Simulation summary

Ba9Sr40Zn26 in P2/m by r2SCAN (remark: the magnetic order is undecided) => magnetization M 0.0 μ_B/atom
CaClH3O4Si in P3 by r2SCAN+rVV10 => magnetization M 0.0 μ_B/atom
Sc3CoC4H in Immm by r2SCAN => magnetization M 0.0 μ_B/atom
SnP2S6 in P312 by HSE06+D3 => magnetization M 0.0 μ_B/atom
BCs3P2 in C2/c by PBE => magnetization M 0.0 μ_B/atom
Co2Fe2ScTi in Imm2 by PBE => magnetization M 0.8 μ_B/atom
Co4Ga3Ge in R3 by r2SCAN => magnetization M 0.4 μ_B/atom
Na2O2Pd in Immm by r2SCAN+rVV10 => magnetization M 0.0 μ_B/atom
O3SrTi in Ima2 by r2SCAN => magnetization M 0.0 μ_B/atom
Cl5CsSr2 in I-4m2 by r2SCAN+rVV10 => magnetization M 0.0 μ_B/atom
FeV3S6 in P6322 by r2SCAN => magnetization M 0.0 μ_B/atom
CdO6Si2Sr in C2/c by r2SCAN => magnetization M 0.0 μ_B/atom
GaGeNi in F-43m by r2SCAN => magnetization M 0.0 μ_B/atom
PbNiO3 in R3c by r2SCAN+U+rVV10 => magnetization M 0.0 μ_B/atom
Cu2O3 in Fdd2 by r2SCAN => magnetization M 0.0 μ_B/atom
Ge3LaRu4W in P4/mmm by r2SCAN => magnetization M 0.0 μ_B/atom